We ran r²SCAN+U on YCrTiO<sub>6</sub> in Cc and found that its formation energy per atom is -2.87 eV per atom.
We ran r2SCAN on Ba2Ag3Al5 in Ibam and found that its interband part of Im ε(ω) at a photon energy of 0.5 eV is 90, its interband part of Im ε(ω) at a photon energy of 0.75 eV is 48, its interband part of Im ε(ω) at a photon energy of 1 eV is 34, its interband part of Im ε(ω) at a photon energy of 1.25 eV is 27, its interband part of Im ε(ω) at a photon energy of 1.5 eV is 21 and its interband part of Im ε(ω) at a photon energy of 2 eV is 13.
When RhAgIn<sub>2</sub> in P4/mmm is calculated with r2SCAN, the EFG V<sub>zz</sub> (Rh) is 1.43 ×10²¹ V/m², the electric field gradient asymmetry η at the rhodium nucleus is 0.00, the EFG V<sub>zz</sub> (Ag) is 1.42 ×10²¹ V/m², the electric field gradient asymmetry η at the silver nucleus is 0.00, the EFG V<sub>zz</sub> (In) is 1.40 ×10²¹ V/m² and the electric field gradient asymmetry η at the indium nucleus is 0.00.
When RhGeTe in Pbca is calculated with r2SCAN, the hole effective mass along a is 0.39 m_e, the m<sub>h</sub>* along b is 0.47 m_e and the hole effective mass along [001] is 0.82 m_e.
We ran r²SCAN+U on LaCuNb<sub>2</sub>O<sub>7</sub>Cl in Pbam and found that its average volume per atom is 14.8 Å³ per atom.
We ran r²SCAN+rVV10 on Ba<sub>2</sub>GeSbAs in P2<sub>1</sub>/m and found that its absolute value of the nuclear quadrupole coupling constant of antimony is 367 MHz, its highest ν<sub>NQR</sub>(Sb) is 98.6 MHz, its EFG V<sub>zz</sub> (As) is 17.1 ×10²¹ V/m², its electric field gradient asymmetry η at the arsenic nucleus is 0.28, its absolute value of the nuclear quadrupole coupling constant of arsenic is 129 MHz and its highest ν<sub>NQR</sub>(As) is 65.2 MHz.
When BaSrCaWO6 in F-43m is calculated with r2SCAN, the electron effective mass m* is 0.90 m_e.
We ran r2SCAN on Y5Fe2Au in I4/mcm and found that its D(E<sub>F</sub>) with spin-orbit interaction is 0.78 per eV per atom.
When LaPt4Bi in F-43m is calculated with r2SCAN, the unscreened Drude plasma energy is 2.95 eV, the lowest plasmon energy ħω_pl is 11.49 eV, the solar absorptance of an opaque sample is 42 %, the visible transmittance T<sub>vis</sub> at a film thickness of 10 nm is 19 % and the avg. Im ε<sub>inter</sub> for λ from 800 to 2500 nm is 50.
When La<sub>4</sub>Pd<sub>5</sub>Cu<sub>2</sub> in P2/m is calculated with r2SCAN, the interband part of Im ε(ω) at a photon energy of 3 eV is 13 and the interband part of Im ε(ω) at a photon energy of 5 eV is 7.9.
When Ti4V2N3S3 in C2/c is calculated with r2SCAN, the average volume per atom is 12.0 Å³ per atom.
We ran r2SCAN on Na<sub>3</sub>Ce<sub>2</sub>SmS<sub>6</sub> in C2/m and found that its electron effective mass m* is 1.60 m_e.